## Cu4Al (P213)
r2SCAN meta-GGA results
free-carrier plasma frequency: 3.9 eV
RMS Fermi speed: 0.54 ×10⁶ m/s
Allen–Dynes logarithmically averaged phonon energy: 16 meV
Allen–Dynes root-mean-square phonon frequency ω_2: 21 meV
product λ⟨ω²⟩ of electron-phonon coupling strength and mean-square phonon energy: 93 meV²
phonon energy at which the cumulative electron-phonon coupling λ(ω) reaches half its total: 16 meV

## BaV₄O₉ (P2/c, #13), at 600 K
r2SCAN+U results
lattice contribution to the thermal conductivity: 2.0 W m⁻¹ K⁻¹
isotopically pure κ_ph: 2.0 W m⁻¹ K⁻¹
polycrystalline lattice thermal conductivity (100 nm grain size): 1.8 W m⁻¹ K⁻¹
thermal diffusivity α (lattice only): 0.65 mm²/s
ρc_v: 3.16 MJ/(m³ K)
C_v-weighted anharmonic phonon linewidth as % of frequency: 4.2

## CaP (P6̄2m, #189), holes
HSE06 with spin–orbit coupling results
absolute Seebeck coefficient S(T = 300 K) at doping level N = 1e+18 cm⁻³: 447 uV/K
absolute Seebeck coefficient S(T = 300 K) at doping level N = 1e+19 cm⁻³: 258 uV/K
absolute Seebeck coefficient S(T = 300 K) at doping level N = 1e+20 cm⁻³: 106 uV/K
absolute Seebeck coefficient S(T = 300 K) at doping level N = 1e+21 cm⁻³: 27 uV/K

## ZnGaAlO₄ (Imma, #74)
r2SCAN meta-GGA results
constant-volume specific heat (Cv, 298 K): 0.552 J/g·K

## Y₆TeO₁₂ (R3̄, #148)
r2SCAN meta-GGA results
lattice vibrational free energy at 50 K: 64 meV per atom
lattice vibrational free energy at 100 K: 63 meV per atom
lattice vibrational free energy at 200 K: 54 meV per atom
lattice vibrational free energy at 298 K: 38 meV per atom
lattice vibrational free energy at 600 K: -47 meV per atom
lattice vibrational free energy at 1000 K: -217 meV per atom

## Sn (Fm-3m)
r2SCAN meta-GGA results
remark: has imaginary modes
frequency of the most unstable phonon mode: -47 cm^-1
maximum phonon frequency: 89 cm^-1

## AlCrS₃ (Pnma, #62), at 300 K
r2SCAN meta-GGA results
cubic anharmonic force as a percentage of the harmonic force at classical thermal displacements: 16
percentage of the inverse lifetime of heat-carrying phonons due to four-phonon collisions: 5
coherences' conductivity κ_C as a percentage of total lattice thermal conductivity: 1

## Ag₂In₂TeSe₃ (C2, #5)
r2SCAN meta-GGA results
one-dimensional root-mean-square displacement of tellurium at 0 K: 4.4 pm
one-dimensional root-mean-square displacement of tellurium at 300 K: 14.3 pm

## CsYbS2 (R-3m), at 300 K
r2SCAN+rVV10 results
κ_L along a in a single 100 nm grain: 4.5 W m⁻¹ K⁻¹
intragrain lattice thermal conductivity along b for a grain size of 100 nm: 4.5 W m⁻¹ K⁻¹
grain-interior phonon thermal conductivity parallel to c at 100 nm grain size: 2.1 W m⁻¹ K⁻¹

## Na₂MoO₄ (Fd3̄m, #227)
r2SCAN meta-GGA results
computed direct gap E_g^dir: 4.87 eV
lab value: optical gap 4.57 eV (absorption edge from [F(R)hv]^2 plot, UV-Vis diffuse reflectance)

## Ba2TiSe2S2 (I4/mmm), holes
HSE06 with spin–orbit coupling results
highest power factor normalised by the relaxation time at 300 K: 10 ×10¹⁰ W/(m K² s)
highest power factor normalised by the relaxation time at 600 K: 30 ×10¹⁰ W/(m K² s)
highest power factor normalised by the relaxation time at 900 K: 46 ×10¹⁰ W/(m K² s)

## PdB₂O₄ (I4̄2d, #122)
r2SCAN meta-GGA results
remark: signs depend on the cell's orientation
d14 coefficient for second-harmonic generation: -0.38 pm/V